Mg2FeTaO6 (P2_1/m) by r²SCAN+U => EFG tensor eigenvalue Vzz for Fe -3.56 ×10²¹ V/m², asymmetry parameter of the electric field gradient at Fe 0.39, EFG tensor eigenvalue Vzz for Ta 29.4 ×10²¹ V/m², asymmetry parameter of the electric field gradient at Ta 0.13, magnitude of e²qQ/h at the Ta site 2257 MHz, Ta NQR frequency ν_NQR (highest line) 483 MHz
Nb4SnC2Te (P-6m2) by DFT (r2SCAN) => CIELAB lightness L* 78, CIELAB a* (+ red, − green) 4, yellowness (b*) 5, C* (CIELAB color) 6
KAg2AsBr6 (R3) by hybrid DFT (HSE06) => computed minimum vertical gap between the valence and conduction bands 3.07 eV, computed band gap with SOC 2.98 eV
PbSnIBr3 (Cmcm) by r²SCAN + spin-orbit coupling => energy separation of the spin-split valence bands 0.00 meV, valence-band spin-splitting constant 0.00 eV Å, conduction band spin-splitting energy 0.00 meV, conduction-band spin-splitting coefficient α 0.00 eV Å
Sc3Mg2Pd2 (C2/m) by DFT (r2SCAN) => NN Sc–Pd separation 2.69 Å, NN Mg–Pd separation 2.80 Å
Ca2AuZn3 (Fmmm) by DFT (r2SCAN) => average atomic basin volume of calcium from Bader analysis 14.3 Å3, average atomic basin volume of gold from Bader analysis 32.1 Å3, average atomic basin volume of zinc from Bader analysis 23.2 Å3
CaMnZr2N4 (Cmcm) by DFT (r2SCAN) => 3d-projected electron count per Mn site in the occupied bands 5.3, centroid of the occupied Mn 3d PDOS (EF = 0) -2.90 eV, 4d-projected electron count per Zr site in the occupied bands 2.2, centroid of the occupied Zr 4d PDOS (EF = 0) -4.04 eV, 2p-projected electron count per N site in the occupied bands 4.3, centroid of the occupied N 2p PDOS (EF = 0) -3.83 eV
C8H12Br2N5ORe (P-1) by r²SCAN+rVV10 => electron effective mass along the a axis 6.4 m_0, electron effective mass in a direction tilted 6 degrees from the perpendicular to the ab plane 28 m_0
Sr2WO5 (Pnma) by DFT (r2SCAN) => 5d-projected electron count per W site in the occupied bands 3.1, centroid of the occupied W 5d PDOS (E_VBM = 0) -4.13 eV, 2p-projected electron count per O site in the occupied bands 5.0, centroid of the occupied O 2p PDOS (E_VBM = 0) -2.09 eV
CsPbBr2Cl (Cmcm) by r²SCAN+rVV10 => EFG tensor eigenvalue Vzz for Cs 4.15 ×10²¹ V/m², asymmetry parameter of the electric field gradient at Cs 0.10, magnitude of e²qQ/h at the Cs site 0.344 MHz, Cs NQR frequency ν_NQR (highest line) 0.074 MHz, EFG tensor eigenvalue Vzz for Pb -3.13 ×10²¹ V/m², asymmetry parameter of the electric field gradient at Pb 0.42
C2H6N4NaO4P (C2/c) by hybrid DFT (HSE06) => computed VBM–CBM gap 6.47 eV
FeSb(P2O7)2 (Pna2_1) by r²SCAN+U => density of states effective mass for electrons 25 m_0, conduction-band effective DOS at 300 K 3.2e+21 per cm³, energy separation to the next conduction band of the same spin 0.00 eV, effective mass of a hole (m*h) 46 m_0, m*_DOS,h 15 m_0, valence band effective density of states Nv at 300 K 1.5e+21 per cm³